Within GFN1-xTB (tight binding), tetragonal InGaPAs (#115) (-1.2% (110) biaxial strain) (remark: without LO-TO splitting) is found to have a top zone-centre optical mode of 363 cm-1.
half-Heusler YPtBi was studied in SevenNet-0 (machine-learned potential) (remark: without LO-TO splitting), where its top zone-centre optical mode equals 134 cm-1.
trigonal InB3N4 (#156) was studied in r2SCAN meta-GGA (remark: without LO-TO splitting), where its top zone-centre optical mode equals 1239 cm-1.
rhombohedral potassium yttrium sulfide (KYS2) (#166) was studied in DFT (PBE) (remark: without LO-TO splitting), where its top zone-centre optical mode equals 264 cm-1.
orthorhombic ZrNbCN (#25) was studied in PET-OMat-S (machine-learned potential) (remark: without LO-TO splitting), where its top zone-centre optical mode equals 567 cm-1.
Within PET-OMAD-S (machine-learned potential), trigonal magnesium cadmium mercury telluride (MgCdHgTe3) (#156) (remark: without LO-TO splitting) is found to have a top zone-centre optical mode of 246 cm-1.
Within SevenNet-0 (machine-learned potential), GaBP2 (P-4m2) (remark: without LO-TO splitting) is found to have a top zone-centre optical mode of 563 cm-1.
Within SevenNet-l3i5 (machine-learned potential), MgZnAl4O8 (F-43m) (remark: without LO-TO splitting) is found to have a top zone-centre optical mode of 739 cm-1.
cubic tantalum titanium carbide (TaTi3C4) (#221) was studied in DFT (PBE) (remark: without LO-TO splitting), where its top zone-centre optical mode equals 633 cm-1.
Within MACE-MPA-0 (machine-learned potential), monoclinic GeSi11 (#8) (remark: without LO-TO splitting) is found to have a top zone-centre optical mode of 413 cm-1.
tetragonal NaTi2CSb (#123) was studied in MACE-MPA-0 (machine-learned potential) (remark: without LO-TO splitting), where its top zone-centre optical mode equals 379 cm-1.
Within DFT (PBEsol), tetragonal scandium gallium aluminum nitride (ScGa2AlN4) (#111) (under 8 GPa pressure) (remark: without LO-TO splitting) is found to have a top zone-centre optical mode of 722 cm-1.
Within PET-OMAD-S (machine-learned potential), monoclinic yttrium indium aluminum nitride (Y6InAlN8) (#12) (remark: without LO-TO splitting) is found to have a top zone-centre optical mode of 603 cm-1.
hexagonal tantalum vanadium nitride (Ta2VN3) (#174) was studied in DFT-LDA (remark: without LO-TO splitting), where its top zone-centre optical mode equals 715 cm-1.
Within r2SCAN meta-GGA, tetragonal sodium calcium niobium oxide (NaCa2Nb3O10) (#123) (remark: without LO-TO splitting) is found to have a top zone-centre optical mode of 938 cm-1.
Within DFT (PBE), tetragonal iridium zirconium phosphide (IrZrP2) (#129) (remark: without LO-TO splitting) is found to have a top zone-centre optical mode of 357 cm-1.
trigonal InGa3Se3S (#156) was studied in r2SCAN+rVV10 (remark: without LO-TO splitting), where its top zone-centre optical mode equals 323 cm-1.
rhombohedral titanium platinum aluminum phosphide (Ti2Pt2AlP) (#160) was studied in PET-OMat-S (machine-learned potential) (remark: without LO-TO splitting), where its top zone-centre optical mode equals 320 cm-1.
trigonal indium gallium antimonide (InGaSb2) (#156) was studied in MACE-MPA-0 (machine-learned potential) (remark: without LO-TO splitting), where its top zone-centre optical mode equals 196 cm-1.
orthorhombic indium gallium aluminum antimonide (InGaAlSb3) (#44) (+2% (100) biaxial strain) was studied in DFT (PBEsol) (remark: without LO-TO splitting), where its top zone-centre optical mode equals 308 cm-1.
Within DFT (PBE), trigonal Cd2SSe (#156) (uniaxial strain ε = -0.75% along [0001]) (remark: without LO-TO splitting) is found to have a top zone-centre optical mode of 249 cm-1.
rhombohedral Zn2HfSiO6 (#146) was studied in DFT (PBEsol) (remark: without LO-TO splitting), where its top zone-centre optical mode equals 795 cm-1.
Sc2YN3 (I4/mmm) (on the lattice of Sc2InN3) was studied in PET-MAD-S 1.6 (machine-learned potential) (remark: without LO-TO splitting), where its top zone-centre optical mode equals 619 cm-1.
rhombohedral lutetium scandium chloride (LuScCl6) (#146) was studied in PET-OMat-S+D3(BJ) (machine-learned potential) (remark: without LO-TO splitting), where its top zone-centre optical mode equals 308 cm-1.
cubic lithium copper sulfide (LiCuS) (#216) was studied in r2SCAN+D3(BJ) (remark: without LO-TO splitting), where its top zone-centre optical mode equals 397 cm-1.
orthorhombic GeSi7 (#25) (under 3 GPa pressure) was studied in DFT (PBEsol) (remark: without LO-TO splitting), where its top zone-centre optical mode equals 518 cm-1.
Within DFT (PBE), monoclinic magnesium nickel oxide (MgNiO2) (#12) (remark: doubtful; without LO-TO splitting) is found to have a top zone-centre optical mode of 543 cm-1.
Within SevenNet-l3i5 (machine-learned potential), HfGeO4 (P-4m2) (remark: without LO-TO splitting) is found to have a top zone-centre optical mode of 727 cm-1.
trigonal Sn2S2SeTe (#156) was studied in DFT-LDA (remark: without LO-TO splitting), where its top zone-centre optical mode equals 313 cm-1.
tetragonal GaH2F (#123) was studied in PET-MAD-S 1.6 (machine-learned potential) (remark: without LO-TO splitting), where its top zone-centre optical mode equals 1717 cm-1.
triclinic In4P3Cl3 (#2) was studied in optB88-vdW (remark: without LO-TO splitting), where its top zone-centre optical mode equals 398 cm-1.
A sheet of MoSeTe was studied in SevenNet-0 (machine-learned potential) (remark: without LO-TO splitting), where its top zone-centre optical mode equals 281 cm-1.